| formula | space group | theory | result |
|---|---|---|---|
| C2H8CdN4O8Re2S2 | P21/c | r2SCAN+rVV10 | 4d orbital population per Cd atom (occupied states) 9.9; occupied Cd 4d band center relative to the valence band maximum -7.11 eV; 5d orbital population per Re atom (occupied states) 3.9; occupied Re 5d band center relative to the valence band maximum -5.67 eV; 2p orbital population per C atom (occupied states) 1.9; occupied C 2p band center relative to the valence band maximum -5.98 eV |
| paraelectric antimony sulphoiodide | - | r2SCAN+rVV10 | nearest-neighbour Sb–S distance 2.48 Å; nearest-neighbour Sb–I distance 3.11 Å |
| AgIn6Sn | P-1 | r²SCAN | N(E_F) 0.41 per eV per atom |
| W2RuB2 | P4/mnc | r²SCAN | average Bader charge of W 1.02 e; average Bader charge of Ru -0.41 e; average Bader charge of B -0.81 e |